First-principles data

* ScRhAs (P-62m), (10-10) surface, 5.7 Å film: DFT-HSE06 (remark: doubtful: it includes the strain energy of another functional's geometry) surface energy per unit area 1.72 J/m²
* orthorhombic Sr2MgBi2 intermetallic (Cmc2_1), (100)-oriented surface, thickness t = 9.7 Å: TM (remark: doubtful: it includes the strain energy of another functional's geometry) surface energy per unit area 0.77 J/m²
* rhombohedral Sc4Ir2Si (scandium iridium silicide) (R-3m), (10-11)-oriented surface, thickness t = 15.4 Å: r2SCAN+SOC (remark: doubtful: it includes the strain energy of another functional's geometry) surface energy per unit area 1.74 J/m²
* monoclinic SrCuBiS3 (strontium copper bismuth sulfide) (P2_1/m), (010)-oriented surface, thickness t = 7.9 Å: DFT-r2SCAN surface energy per unit area 0.57 J/m²
* hexagonal MgNi6Ge6 (magnesium nickel germanide) (P6/mmm), (10-11)-oriented surface, thickness t = 7.6 Å: DFT (LDA) (remark: doubtful: it includes the strain energy of another functional's geometry) surface energy per unit area 1.42 J/m²
* tetragonal ordered Mg0.5Cd0.5S0.5Se0.5 (110) surface (P4/mmm), thickness t = 8.2 Å: PBEsol+D3(BJ) (remark: doubtful: it includes the strain energy of another functional's geometry) surface energy per unit area 0.77 J/m²
* monoclinic FePdSb4 (iron palladium antimonide) (P2_1/c), (001)-oriented surface, thickness t = 6.4 Å: DFT-PBEsol surface energy per unit area 0.60 J/m²
* monoclinic Au8In intermetallic (C2/m), (100)-oriented surface, thickness t = 8.6 Å: DFT-r2SCAN surface energy per unit area 0.96 J/m²
* RbReO4 (I41/a), (001) surface, 16.2 Å film: SevenNet-0 (machine-learned potential) surface energy per unit area 0.15 J/m²
* orthorhombic BaRh2In5 intermetallic (Immm), (010)-oriented surface, thickness t = 19.5 Å: r2SCAN+SOC (remark: doubtful: it includes the strain energy of another functional's geometry) surface energy per unit area 0.88 J/m²
* tetragonal ordered CdSe0.8Te0.2 (100) surface (I-4), thickness t = 9.7 Å: DFT-r2SCAN surface energy per unit area 0.63 J/m²
* V5Ir (Cmmm), (010) surface, 12.5 Å film: DFT (LDA) (remark: doubtful: it includes the strain energy of another functional's geometry) surface energy per unit area 3.65 J/m²
* trigonal ordered YPt2In0.5Ga0.5 (10-10) surface (P-3m1), thickness t = 11.5 Å: DFT-HSE06 (remark: doubtful: it includes the strain energy of another functional's geometry) surface energy per unit area 1.69 J/m²
* monoclinic ordered InGaS1.5Se1.5 (100) surface (C2), thickness t = 9.5 Å: mBEEF (remark: doubtful: it includes the strain energy of another functional's geometry) surface energy per unit area 0.21 J/m²
* orthorhombic lead hexafluorozirconate (110) surface (Cmme), thickness t = 9.3 Å: DFT-r2SCAN surface energy per unit area 0.40 J/m²
* BaMg2O3 (Immm), (100) surface, 8.9 Å film: rigid-ion Morse (force field) surface energy per unit area 1.32 J/m²
* tetragonal MgSc5Ir4 intermetallic (P4/mmm), (110)-oriented surface, thickness t = 6.6 Å: DFT-HSE06 (remark: doubtful: it includes the strain energy of another functional's geometry) surface energy per unit area 1.75 J/m²
* tetragonal MgEr2 intermetallic (I4/mmm), (001)-oriented surface, thickness t = 13.2 Å: DFT-PBEsol (remark: doubtful) surface energy per unit area 0.91 J/m²
* trigonal Ta2W intermetallic (P-3m1), (10-11)-oriented surface, thickness t = 9.2 Å: TM (remark: doubtful: it includes the strain energy of another functional's geometry) surface energy per unit area 3.83 J/m²
* tetragonal LaGaAl3 intermetallic (I4mm), (100)-oriented surface, thickness t = 10.6 Å: DFT-r2SCAN surface energy per unit area 0.97 J/m²
* tetragonal Co8Ga intermetallic (I4/mmm), (001)-oriented surface, thickness t = 5.2 Å: DFT-r2SCAN surface energy per unit area 2.25 J/m²
* orthorhombic Fe2GeO5 (010) surface (Cmcm), thickness t = 9.8 Å: DFT-HSE06 (remark: doubtful: it includes the strain energy of another functional's geometry) surface energy per unit area 1.07 J/m²
* tetragonal MoIr2 intermetallic (I4_1/amd), (001)-oriented surface, thickness t = 11.5 Å: DFT-HSE06 (remark: doubtful: it includes the strain energy of another functional's geometry) surface energy per unit area 3.71 J/m²
* orthorhombic AgCu3 intermetallic (Imma), (001)-oriented surface, thickness t = 22.1 Å: DFT-r2SCAN surface energy per unit area 1.11 J/m²
* monoclinic Y2Al3Si2 (yttrium aluminum silicide) (C2/m), (100)-oriented surface, thickness t = 14.9 Å: DFT-r2SCAN surface energy per unit area 1.30 J/m²
* tetragonal WAl intermetallic (P4/nmm), (101)-oriented surface, thickness t = 11.3 Å: DFT-r2SCAN surface energy per unit area 2.96 J/m²
* AlB2-type chromium diboride (10-11) surface, thickness t = 3.9 Å: DFT-HSE06 (remark: doubtful: it includes the strain energy of another functional's geometry) surface energy per unit area 2.53 J/m²
* rhombohedral Hf3NbN4 (hafnium niobium nitride) (R-3m), (11-20)-oriented surface, thickness t = 4.7 Å: r2SCAN+rVV10 surface energy per unit area 3.11 J/m²
* tetragonal TiRh2Si (titanium rhodium silicide) (I4/mmm), (100)-oriented surface, thickness t = 3.9 Å: DFT-HSE06 (remark: doubtful: it includes the strain energy of another functional's geometry) surface energy per unit area 2.31 J/m²
* TaCo5 (Cmmm), (100) surface, 3.6 Å film: DFT (LDA) (remark: doubtful: it includes the strain energy of another functional's geometry) surface energy per unit area 3.58 J/m²
* monoclinic RhAsP (100) surface (P2_1), thickness t = 16.2 Å: PET-OMat-S+D3(BJ) (machine-learned potential) surface energy per unit area 1.44 J/m²
* LaIrO4 (P21/c), (001) surface, 7.4 Å film: r2SCAN+rVV10 surface energy per unit area 1.24 J/m²